Calculated properties

1. Mn₂Zr₃S₈ in #12: PET-OMat-S (machine-learned potential) E_f -1.23 eV/atom
2. Cu₂ZrF₈ in #97: r²SCAN E_f -2.80 eV/atom
3. Te₃As₄ in #166: HSEsol (remark: doubtful) D(E) averaged from about 0.4 eV below to about 0.4 eV above EF 0.173 states/eV per atom
4. IrPdNi2Si2 in P4mm: r²SCAN+rVV10 V/N 12.2 Å3/atom
5. Ti9Sc2Al25 in Cm, close pair: GGA-PBEsol D(E) averaged from about 0.4 eV below to about 0.4 eV above EF 0.556 states/eV per atom, E_int of the pair (< 0 for attraction) 0.542 eV
6. LiFeAl₂O₆ in #12: GGA-PBEsol (remark: not the ground state) largest on-site spin moment 2.323 μB
7. CuZnBi, sheet: HSE06 (remark: doubtful) D(E) averaged from about 0.4 eV below to about 0.4 eV above EF 0.208 states/eV per atom
8. CuGaSeTe in I212121: HSE06 bulk elastic modulus 57 GPa
9. PoSbBr in #156: rVV10 E_f -0.47 eV/atom
10. HfGa2-type TiAl₂, Mo_Al center (next to 8 Al and 4 Ti), 1 out of 16: r²SCAN lattice parameter a 3.962 Å, cell length c 24.05 Å, average distance from the dopant site to its 12 nearest neighbors 2.780 Å, volumetric strain based on volume per atom 0.159 %
11. Au₃Cu₂Zn₃ in #189, (101̄0) slab, 6.0 Å thin film: LDA (remark: doubtful: it includes the strain energy of another functional's geometry) surface energy per unit area 1.75 J/m2
12. BaRhPdSb2 in P4/nmm, (100) surface, 4.7 Å film: optB88-vdW work function 3.14 eV
13. Ca₃HfTi₂Ir₃Ga₃ in #44: TM (remark: doubtful) conduction-band effective mass 1.01 mₑ
14. Au3Sn2Sb2 in P-1: GGA-PBEsol lattice parameter a 4.359 Å, unit-cell parameter b 6.728 Å, cell length c 6.803 Å, calculated density 10.69 g/cc, average nearest-neighbor distance 2.738 Å, mean Au–neighbor distance (7 nearest neighbors) 2.833 Å
15. HfTeSe₄ in #12: r²SCAN+D3(BJ) mean interlayer d-spacing 6.146 Å
16. In₄Ga₃AlAs₈ in #6, V_In[0] center (site 1 of 4), 32-atom cell, chemical potentials of the pure elements: GGA-PBEsol (remark: doubtful) ΔEf 3.03 eV